Calculated properties

According to RPBE on rescaled r²SCAN geometries, interstitial C in HfB2 (space group P6/mmm) (under 1 bar each of CH4 and H2, if no compound forms) (remark: not checked against measurements) has a log10 of the equilibrium concentration of dissolved C in atoms per host atom at 100 °C of -77.6, a log10 of the equilibrium concentration of dissolved C in atoms per host atom at 400 °C of -40.7 and a log10 of the equilibrium concentration of dissolved C in atoms per host atom at 800 °C of -23.4.

According to r²SCAN+rVV10 on rescaled r²SCAN geometries, the C interstitial (Cᵢ) in iridium(IV) oxide (IrO₂) (space group No. 136) (C kicks out one O and occupies its site, CH₄ and H₂ partial pressures of 1 bar each, neglecting compound formation) (remark: not checked against measurements) has a log10 of the equilibrium concentration of dissolved C in atoms per host atom at 100 °C of -59.6, a log10 of the equilibrium concentration of dissolved C in atoms per host atom at 400 °C of -30.6 and a log10 of the equilibrium concentration of dissolved C in atoms per host atom at 800 °C of -16.9.

According to DFT (r2SCAN), the C interstitial (Cᵢ) in molybdenum monophosphide (MoP) (space group No. 187) (p(CH₄) = p(H₂) = 1 bar, assuming no compound formation) (remark: not checked against measurements) has a log10 of the equilibrium concentration of dissolved C in atoms per host atom at 100 °C of -60.6, a log10 of the equilibrium concentration of dissolved C in atoms per host atom at 400 °C of -31.2 and a log10 of the equilibrium concentration of dissolved C in atoms per host atom at 800 °C of -17.4.